According to r²SCAN, a vacancy of Ge in α-quartz GeO2 in P3121 (charge 0) has a Bader charge of O (one atom 3.3 Å from the defect's centre, the higher in value of 2 sorts there) of -1.22 e, a Bader charge of O (mean over 2 atoms 3.4 Å from the defect's centre) of -1.27 e, a Bader charge of Ge (one atom 3.4 Å from the defect's centre) of 2.48 e, a Bader charge of O (one atom 3.5 Å from the defect's centre) of -1.25 e, a Bader charge of Ge (one atom 3.6 Å from the defect's centre) of 2.47 e and a Bader charge of O (one atom 3.9 Å from the defect's centre) of -1.25 e.
According to r²SCAN+rVV10, Ca-Ti co-doped wurtzite GaN with 12.5% Ca and 12.5% Ti on the cation sites (σ = 0, monodomain, single SQS configuration, Ga36Ca6Ti6N48) (remark: not checked against measurements) has a piezoelectric constant e33 of 1.15 C/m², a piezoelectric constant e31 of -0.38 C/m², a piezoelectric constant e15 of -0.27 C/m² and a piezoelectric constant e31,f of a clamped film of -0.84 C/m².
At the RPBE ΔSCF on r²SCAN+rVV10 geometries level, a surface O atom (bonded to Ru, and to B of the adsorbate; 0.9 Å above the adsorbate-free surface's top heavy atom) beside reacted BH3 (split into BH2 (on O and Ru) and H (on Ru)) on Ru(0001), with a quarter layer of O in hcp hollows (2×2) (coverage 0.99 per nm²) (remark: its lab check passed, but had no case like this; other products may be lower) shows a core-level O 1s binding energy (from the Fermi level, calibrated to one measured line) of 529.44 eV.
At the LAK on r²SCAN geometries level, an In atom (neighbours O at 2.04, 2.21, 2.21, 2.23 and 2.29 Å; H at 1.90 Å; nearest metal In at 3.02 Å; 1.9 Å from the defect) at an O vacancy holding one H (charge 0; as H on metal; the missing O was bonded to 3 In; nearest metals In at 1.9 Å, In at 2.1 Å, In at 2.5 Å, Zn at 2.6 Å and In at 3.6 Å) in amorphous multicomponent oxide with In, Ga and Zn cations in a mole ratio of 3:1:1 (remark: not checked against measurements; a learned potential made the glass; the isotropic part lacks core polarization; this form is never the stable one in HSE06) shows an isotropic ¹¹⁵In hyperfine coupling of 158 MHz, a principal ¹¹⁵In hyperfine value (smallest in size) of 146 MHz, a principal ¹¹⁵In hyperfine value (middle in size) of 147 MHz and a principal ¹¹⁵In hyperfine value (largest in size) of 180 MHz.